Calculated properties

crystal, space group, case, functional, result
CsCl-type strontium monotelluride, Pm-3m, external pressure of 1 GPa, PBEsol, optical transition energy (median) 4.170 eV
4H-SnS2, P63mc, +1% uniaxial strain along [11-20], HSE06+BSE, optical transition energy (median) 5.574 eV
orthorhombic Al4N2PAs, Pmm2, -, r2SCAN+D3(BJ), optical transition energy (median) 4.812 eV
trigonal Al2ScLaO6, P-3m1, uniaxial strain ε = +1% along [11-20], PBEsol, optical transition energy (median) 8.698 eV; E_strained − E_unstrained 0.414 meV/atom; uniaxial stress σ (positive in tension) 1.225 GPa
orthorhombic Zr2N2Te, Immm, +1% equibiaxial strain in (001), AM05, optical transition energy (median) 3.631 eV
chalcopyrite cadmium silicon diarsenide, -, -, SCAN, optical transition energy (median) 3.762 eV
cotunnite hafnium dioxide, Pnma, "+2% [010] uniaxial strain, lateral dimensions fixed", PBEsol, optical transition energy (median) 8.651 eV; E_strained − E_unstrained 4.070 meV/atom; uniaxial stress σ (positive in tension) 6.995 GPa
C40 tungsten silicide, -, uniaxial strain ε = +1% along [0001], PBEsol, optical transition energy (median) 3.068 eV; E_strained − E_unstrained 1.409 meV/atom; uniaxial stress σ (positive in tension) 3.406 GPa
monoclinic Sr2GeS3, C2/c, -, SOGGA, optical transition energy (median) 4.578 eV
monoclinic HSbS2, C2/m, -, rev-vdW-DF2, optical transition energy (median) 3.813 eV
K2RuH6, P-3m1, -, PBEsol, optical transition energy (median) 5.290 eV
trigonal Mg2PbCl6, P-31m, "[1-100], [11-20] shear strain component = +2.25%", r2SCAN, optical transition energy (median) 9.757 eV; E_strained − E_unstrained 0.688 meV/atom; tangential stress 0.396 GPa
HfZrMo4O16, C2, +1% biaxial strain in the (001) plane, SCAN, optical transition energy (median) 6.893 eV
SbAlO3, Cm, on the lattice of SbGaO3, PBEsol, optical transition energy (median) 6.497 eV
monoclinic TaCsSb2O8, C2/m, -, LAK, optical transition energy (median) 8.428 eV
trigonal antimony selenide bromide (SbSeBr), P3m1, -, HSE06+BSE, optical transition energy (median) 3.401 eV
monoclinic Sb2STe2, P2/m, uniaxial strain ε = -2% along [010], rev-vdW-DF2, optical transition energy (median) 1.534 eV; E_strained − E_unstrained 2.187 meV/atom; uniaxial stress σ (positive in tension) -1.168 GPa
orthorhombic HfK2HF5, Amm2, external pressure of 4 GPa, MS1, optical transition energy (median) 12.33 eV
Cd4Hf3SnO12, P-1, -, TPSS, optical transition energy (median) 7.651 eV
orthorhombic CdPb3Se4, Amm2, external pressure of 1 GPa, TASK, optical transition energy (median) 3.945 eV
rhombohedral RbICl6, R-3m, -, HLE16, optical transition energy (median) 3.946 eV
monoclinic AuP3O8, C2/m, -, r2SCAN, optical transition energy (median) 12.10 eV
rhombohedral Zn2Be2NaP3, R-3m, "R-3m ordering, 100% unlike pairs", HSE06, optical transition energy (median) 5.272 eV; relative energy vs. the R-3m ordering with 67% heteroatomic pairs -23.96 meV/atom
K2CuAgHf2S6, Amm2, -, GAM, optical transition energy (median) 5.025 eV